Simulation summary

* wolframite-type GaTaO4 [P2/c], Sc substituting for Ga, 1 in 4: DFT (r2SCAN) energy of substitution -4.6 eV
* CaTl2PbBr6 [R3]: DFT (PBEsol) elastic stiffness constant C44 7.76 GPa, maximum zone-centre phonon frequency ω_max of the modelled cell 179.7 cm⁻¹, Hill-averaged Poisson ratio 0.385, v_L (polycrystal) 2.345 km/s, polycrystalline transverse sound velocity 1.013 km/s, θ_D from elastic constants 103.5 K
* ScBiO4 [Cmmm]: DD-r²SCANH (remark: doubtful) calculated widest gap in the density of states around E_F 2.238 eV
* Mg2Zn3S4O [C2]: DFT (r2SCAN) volume per atom 19 Å³ per atom
* Ti4ZnInN2 [P-6m2], boron substituting for nitrogen (B_N), on 1 of 8 sublattice sites: DFT (r2SCAN) electronic density of states near the Fermi level (within about 0.4 eV) 0.439 states/eV per atom
* HfSeTe [F-43m]: DFT (r2SCAN) unit-cell parameter a 11.22 angstrom, theoretical density 7.243 g/cm³, average nearest-neighbor distance ⟨d_NN⟩ 2.754 angstrom, shortest interatomic distance 2.684 angstrom
* ZrSeTe, 2D sheet: HSE12s valence band maximum below the vacuum level 5.4 eV
* Ta2Sn2S7Se [P3m1], neutral sulfur-on-tin antisite defect (S_Sn) (site 2 of 2), vs. pure elements, 48 atoms/cell: DFT (LDA) (remark: doubtful: it includes the strain energy of another functional's geometry) E_form 2.3 eV
* CrRh2 (001) surface [I4/mmm], 11.0 Å thin film: DFT (PBEsol) E_vac − E_F 4.7 eV
* Ni7AgAu4In4 [P-43m]: DFT (r2SCAN) electronic density of states near the Fermi level (within about 0.4 eV) 0.579 states/eV per atom
* Mn6Co5Pt [Immm], neutral cobalt vacancy (V_Co) (site 1 of 3), 24-atom simulation cell: DFT (PBEsol) electronic density of states near the Fermi level (within about 0.4 eV) 0.887 states/eV per atom, DOS spin polarization near E_F 67.43 %, net μ_spin per cell 47.47 μ_B, highest spin magnetic moment among all atomic sites 3.048 μ_B
* Zr10Si7 [P-31m], neutral Zr vacancy (site 1 of 3), 34-atom cell: r²SCAN+D3(BJ) electronic density of states near the Fermi level (within about 0.4 eV) 0.550 states/eV per atom
* Sc2AsPO8 [Amm2]: hybrid DFT (HSE06) (remark: doubtful: it includes the strain energy of another functional's geometry) mixing energy relative to ScPO4 and ScAsO4 in the Cmcm structure 7.795 meV atom⁻¹
* Zr8N3O2 [C2/m]: DFT (r2SCAN) E_f -1.8 eV atom⁻¹
* Rh3Pt [Pm-3m], silver substituting for rhodium (Ag_Rh), on 1 of 24 sublattice sites: PBEsol+DMFT maximum PM-phase persistent d-shell moment 0.229 μ_B, largest unscreened (instantaneous) d-shell local moment 1.320 μ_B
* Pb6STe5 [P-1], neutral copper at an interstitial site (Cu_i), 24-atom simulation cell: hybrid DFT (HSE06) calculated widest gap in the density of states around E_F 0.953 eV, calculated energy gap between occupied and unoccupied states 0.000 eV
* Ru2PtNiAl4 [P4mm], manganese substituting for ruthenium (Mn_Ru) (14-fold site), on 1 of 8 sublattice sites: r²SCAN+rVV10 DOS spin polarization near E_F -2.29 %, highest spin magnetic moment among all atomic sites 3.463 μ_B
* BiSb2GaTe6 [P1]: r²SCAN+rVV10 (remark: doubtful: the cell's symmetry or starting geometry may have kept it from a lower structure) electronic density of states near the Fermi level (within about 0.4 eV) 0.176 states/eV per atom
* AgH3NBr (010) surface [P21/m], 5.9 Å thin film: hybrid DFT (HSE06) calculated direct band gap 3.786 eV
* PdGaO2 [P63/mmc]: DFT (r2SCAN) unit-cell parameter a 2.936 angstrom, unit-cell parameter c 12.16 angstrom
* HfNi12Al3 [P4/mmm], silver substituting for nickel (Ag_Ni) (site 3 of 5), 8.33% Ag substitution: DFT (PBEsol) electronic density of states near the Fermi level (within about 0.4 eV) 0.812 states/eV per atom, DOS spin polarization near E_F -10.93 %, net μ_spin per cell 0.857 μ_B, highest spin magnetic moment among all atomic sites 0.175 μ_B
* Pt6CuSb [Fm-3m], Ge substituting for Sb, 1 in 4: DFT (PBEsol) electronic density of states near the Fermi level (within about 0.4 eV) 0.745 states/eV per atom
* Ba2HgSbBi (100) surface [Cmc21], 9.8 Å thin film: DFT (PBEsol) calculated direct band gap 0.792 eV
* TiBiSe2 (11-20) surface [P-6m2], 3.5 Å thin film: DFT (r2SCAN) electronic density of states near the Fermi level (within about 0.2 eV) 0.429 states/eV per atom, highest spin magnetic moment among all atomic sites 0.870 μ_B